Computed values

According to DFT-LDA, rhombohedral F6 Sn1 Sr1 (R-3m) (remark: doubtful: the cell is unstable against strain in DFT) has a shear modulus (Hill average) of 31.41 GPa, a Young's modulus (Hill average) of 84.74 GPa, an elastic constant C11 of 135.4 GPa, an elastic constant C12 of 77.72 GPa, an elastic constant C13 of 54.80 GPa and an elastic constant C33 of 201.2 GPa.

According to PET-MAD-S 1.6 (machine-learned potential), cubic ordered IrAl0.5Ga0.5 (Fm-3m) has a shear modulus (Hill average) of 97.34 GPa, a Young's modulus (Hill average) of 252.8 GPa, an elastic constant C11 of 306.2 GPa, an elastic constant C12 of 161.0 GPa, an elastic constant C44 of 118.4 GPa and a Poisson's ratio (Hill average) of 0.299.

According to PET-OMat-S (machine-learned potential), orthorhombic Ge1 Pd1 Ru3 Si2 Zr2 (Amm2) has a shear modulus (Hill average) of 80.98 GPa, a Young's modulus (Hill average) of 212.2 GPa, a Poisson's ratio (Hill average) of 0.310, a longitudinal speed of sound in a polycrystal of 5.889 km/s, a transverse speed of sound in a polycrystal of 3.089 km/s and an elastic Debye temperature of 411.0 K.

According to r2SCAN meta-GGA, trigonal Al5 In1 P1 Sb5 (P3m1) has a shear modulus (Hill average) of 31.08 GPa, a Young's modulus (Hill average) of 78.85 GPa, an elastic constant C11 of 101.2 GPa, an elastic constant C12 of 36.56 GPa and an elastic constant C13 of 29.91 GPa.

At the PET-OMat-S (machine-learned potential) level, MgMn3Te4 (P-43m) (remark: not the ground state) shows a shear modulus (Hill average) of 11.54 GPa, a Young's modulus (Hill average) of 31.48 GPa, an elastic constant C11 of 47.54 GPa, an elastic constant C12 of 33.86 GPa, an elastic constant C44 of 16.39 GPa and a Poisson's ratio (Hill average) of 0.363.

According to SevenNet-0 (machine-learned potential), cubic Ir7 Sn1 (Fm-3m) has a shear modulus (Hill average) of 61.37 GPa, a Young's modulus (Hill average) of 172.6 GPa, an elastic constant C11 of 364.2 GPa, an elastic constant C12 of 277.4 GPa, an elastic constant C44 of 77.41 GPa and a Poisson's ratio (Hill average) of 0.406.

At the MACE-MPA-0 (machine-learned potential) level, VPd6In (P4/mmm) shows a shear modulus (Hill average) of 66.57 GPa, a Young's modulus (Hill average) of 174.7 GPa, an elastic constant C11 of 214.9 GPa, an elastic constant C12 of 128.3 GPa, an elastic constant C13 of 122.9 GPa and an elastic constant C33 of 217.5 GPa.

According to MACE-MPA-0 (machine-learned potential), monoclinic Bi7 Cu4 Ni2 Sn1 (Pm) has a shear modulus (Hill average) of 18.68 GPa, a Young's modulus (Hill average) of 51.16 GPa, a Poisson's ratio (Hill average) of 0.369, a longitudinal speed of sound in a polycrystal of 2.976 km/s, a transverse speed of sound in a polycrystal of 1.355 km/s and an elastic Debye temperature of 160.4 K.

At the PET-OMat-S (machine-learned potential) level, cubic Al1 Cr4 W1 (F-43m) shows a shear modulus (Hill average) of 97.87 GPa, a Young's modulus (Hill average) of 258.3 GPa, an elastic constant C11 of 365.4 GPa, an elastic constant C12 of 175.2 GPa, an elastic constant C44 of 99.73 GPa and a Poisson's ratio (Hill average) of 0.320.

At the SevenNet-l3i5 (machine-learned potential) level, trigonal C5 Cr1 Nb1 Si3 (P3m1) shows a shear modulus (Hill average) of 71.16 GPa, a Young's modulus (Hill average) of 188.4 GPa, an elastic constant C11 of 302.8 GPa, an elastic constant C12 of 114.7 GPa, an elastic constant C13 of 117.0 GPa and an elastic constant C33 of 303.0 GPa.

According to r2SCAN meta-GGA, trigonal Cd1 Cl6 In1 K1 (P312) (lattice parameters set to RbCdInCl6 values) has a shear modulus (Hill average) of 6.16 GPa, a Young's modulus (Hill average) of 15.85 GPa, an elastic constant C11 of 32.50 GPa, an elastic constant C12 of 15.26 GPa and an elastic constant C13 of 6.71 GPa.

According to PET-OMat-S (machine-learned potential), Ta2V2Si4As3P (I4mm) has a shear modulus (Hill average) of 109.8 GPa, a Young's modulus (Hill average) of 267.6 GPa, an elastic constant C11 of 339.4 GPa, an elastic constant C12 of 45.17 GPa, an elastic constant C13 of 86.86 GPa and an elastic constant C33 of 313.4 GPa.

According to SevenNet-0+D3(BJ) (machine-learned potential), trigonal ordered BiIn0.5Ga0.5CO (P3m1) (lattice parameters set to Y2InGaC2O2 values) has a shear modulus (Hill average) of 27.95 GPa, a Young's modulus (Hill average) of 80.07 GPa, an elastic constant C11 of 232.4 GPa, an elastic constant C12 of 165.1 GPa, an elastic constant C13 of 180.5 GPa and an elastic constant C33 of 270.7 GPa.

At the r2SCAN meta-GGA level, MgCdSe2 (P-3m1) shows a shear modulus (Hill average) of 22.97 GPa, a Young's modulus (Hill average) of 61.87 GPa, an elastic constant C11 of 104.6 GPa, an elastic constant C12 of 52.38 GPa and an elastic constant C13 of 39.18 GPa.

According to EAM (force field), monoclinic Co3 Ni4 Pt1 (Cm) has a shear modulus (Hill average) of 67.51 GPa, a Young's modulus (Hill average) of 180.7 GPa, a Poisson's ratio (Hill average) of 0.338, a longitudinal speed of sound in a polycrystal of 4.984 km/s, a transverse speed of sound in a polycrystal of 2.465 km/s and an elastic Debye temperature of 366.7 K.

At the SevenNet-l3i5 (machine-learned potential) level, CoAs2O6 (P-31m) shows a shear modulus (Hill average) of 61.91 GPa, a Young's modulus (Hill average) of 162.1 GPa, an elastic constant C11 of 297.5 GPa, an elastic constant C12 of 144.3 GPa, an elastic constant C13 of 65.86 GPa and an elastic constant C33 of 190.3 GPa.